amorphous InGaZnO4 (cooled at 3 K/ps), In atom (with a share of the trapped electrons; neighbours O at 2.12, 2.22, 2.27 and 2.28 Å; nearest metal In at 2.82 Å; 4.11 Å from the defect) at interstitial H (charge -1; as a hydroxyl; nearest metals In at 2.3 Å, Ga at 2.5 Å, In at 2.5 Å, Ga at 2.8 Å and Zn at 3.0 Å); r2SCAN (remark: such values missed their lab check, which had only other elements; a learned potential made the glass; metals trap two of the electrons, and in HSE06 such forms are almost never as stable as charge +1); ¹¹⁵In quadrupole coupling C_Q (eQV_zz/h) -366 MHz; quadrupolar asymmetry parameter η_Q 0.28
a-In–Ga–Zn–O with cation ratio In:Ga:Zn = 2:1:1, In atom (bonded to 5 O; to 6 O without the defect; 2.55 Å from the defect) at an O vacancy (charge 0; the missing O was bonded to 3 In and 1 Zn; nearest metals Zn at 1.7 Å, In at 2.1 Å, In at 2.1 Å, In at 2.6 Å and In at 3.5 Å); r2SCAN (remark: such values missed their lab check, which had only other elements; a learned potential made the glass); ¹¹⁵In quadrupole coupling C_Q (eQV_zz/h) 262 MHz; quadrupolar asymmetry parameter η_Q 0.68
a-In–Ga–Zn–O with cation ratio In:Ga:Zn = 3:1:1, In atom (with a share of the trapped electrons; neighbours O at 2.01, 2.15, 2.17 and 2.36 Å; nearest metal Ga at 2.63 Å; 1.63 Å from the defect) at an O vacancy holding one H (charge -1; as H on metal; the missing O was bonded to 2 In and 2 Zn; nearest metals Ga at 1.6 Å, In at 1.6 Å, Zn at 2.1 Å, Ga at 3.2 Å and Zn at 3.4 Å); HSE06 on r2SCAN geometries (remark: such values missed their lab check, which had only other elements; a learned potential made the glass; it may ionize in a larger cell; metals trap two of the electrons, and in HSE06 such forms are almost never as stable as charge +1); ¹¹⁵In quadrupole coupling C_Q (eQV_zz/h) 216 MHz; quadrupolar asymmetry parameter η_Q 0.57
a-In–Ga–Zn–O with cation ratio In:Ga:Zn = 5:1:3, In atom (bonded to 5 O; 3.60 Å from the defect) at an O vacancy holding one H (charge -1; as H on metal; the missing O was bonded to 3 In and 1 Zn; nearest metals In at 1.7 Å, Zn at 2.1 Å, In at 2.5 Å, In at 2.6 Å and In at 3.4 Å); r2SCAN (remark: such values missed their lab check, which had only other elements; a learned potential made the glass; it may ionize in a larger cell; metals trap two of the electrons, and in HSE06 such forms are almost never as stable as charge +1); ¹¹⁵In quadrupole coupling C_Q (eQV_zz/h) -173 MHz; quadrupolar asymmetry parameter η_Q 0.36
a-In–Ga–Zn–O with cation ratio In:Ga:Zn = 5:1:6, In atom (bonded to 5 O; 2.86 Å from the defect) at interstitial H (charge -1; as a hydroxyl; nearest metals Zn at 2.4 Å, In at 2.6 Å, In at 2.8 Å, In at 2.9 Å and In at 3.1 Å); r2SCAN (remark: such values missed their lab check, which had only other elements; a learned potential made the glass; metals trap two of the electrons, and in HSE06 such forms are almost never as stable as charge +1; includes a lasting rearrangement of the glass); ¹¹⁵In quadrupole coupling C_Q (eQV_zz/h) 256 MHz; quadrupolar asymmetry parameter η_Q 0.46
amorphous indium-gallium oxide (1:1 In:Ga), In atom (bonded to 6 O; to 5 O without the defect; 3.72 Å from the defect) at an O vacancy (charge +2; the missing O was bonded to 2 In and 1 Ga; nearest metals Ga at 2.5 Å, In at 2.5 Å, In at 2.6 Å, Ga at 2.7 Å and In at 3.4 Å); LAK on r2SCAN geometries (remark: such values missed their lab check, which had only other elements; a learned potential made the glass); ¹¹⁵In quadrupole coupling C_Q (eQV_zz/h) -215 MHz
amorphous In-Ga-Zn oxide (In:Ga:Zn = 4:1:1), In atom (bonded to 5 O at 2.05 to 2.27 Å), defect-free, quenched sample 3; r2SCAN (remark: such values missed their lab check, which had only other elements; a learned potential made the glass); ¹¹⁵In quadrupole coupling C_Q (eQV_zz/h) -117 MHz; quadrupolar asymmetry parameter η_Q 0.09
a-In–Ga–Zn–O with cation ratio In:Ga:Zn = 10:1:1, In atom (bonded to 7 O at 2.16 to 2.42 Å), quenched, defect-free, sample ID 2; LAK on r2SCAN geometries (remark: such values missed their lab check, which had only other elements; a learned potential made the glass); ¹¹⁵In quadrupole coupling C_Q (eQV_zz/h) -131 MHz
amorphous In-Ga-Zn oxide (In:Ga:Zn = 1:1:2), In atom (bonded to 6 O at 2.05 to 2.48 Å), defect-free, quenched sample 5; LAK on r2SCAN geometries (remark: such values missed their lab check, which had only other elements; a learned potential made the glass); ¹¹⁵In quadrupole coupling C_Q (eQV_zz/h) 82 MHz
a-In–Ga–Zn–O with cation ratio In:Ga:Zn = 1:3:2, In atom (bonded to 4 O at 2.01 to 2.12 Å), quenched, defect-free, sample ID 1; HSE06 on r2SCAN geometries (remark: such values missed their lab check, which had only other elements; a learned potential made the glass); ¹¹⁵In quadrupole coupling C_Q (eQV_zz/h) -297 MHz
a-In–Ga–Zn–O with cation ratio In:Ga:Zn = 2:1:2, In atom (bonded to 4 O; 3.65 Å from the defect) at an O vacancy (charge +2; the missing O was bonded to 1 Ga and 3 Zn; nearest metals Ga at 1.8 Å, Zn at 2.0 Å, Zn at 2.2 Å, Zn at 2.7 Å and In at 3.6 Å); r2SCAN (remark: such values missed their lab check, which had only other elements; a learned potential made the glass); ¹¹⁵In quadrupole coupling C_Q (eQV_zz/h) -178 MHz; quadrupolar asymmetry parameter η_Q 0.11
amorphous In-Zn oxide (In:Zn = 1:2), In atom (bonded to 5 O; 3.93 Å from the defect) at interstitial H (charge -1; as H on metal; nearest metals Zn at 1.6 Å, In at 1.9 Å, Zn at 2.7 Å, Zn at 2.8 Å and Zn at 2.8 Å); LAK on r2SCAN geometries (remark: such values missed their lab check, which had only other elements; a learned potential made the glass; the structure isn't a minimum in HSE06; usually not the lowest form at this charge; the sign means little, as η is near 1); ¹¹⁵In quadrupole coupling C_Q (eQV_zz/h) -138 MHz